When CoNiCuAl2 [P3m1, No. 156] is calculated with vdW-DF-cx, the volume is 13 Å³/atom.